DFT results

| Compound | System | Theory | Remark | Most negative segregation energy among the sites, from the most stable site in bulk Rh (negative = attractive) [eV] |
|---|---|---|---|---|
| Mo-decorated Σ3(112)/[1$\bar{1}$0] STGB in fcc-Rh | 1.41 solute atoms per nm² | RPBE | the same calculation in r2SCAN missed its lab check; the solute's site lies off the boundary plane | 0.05 |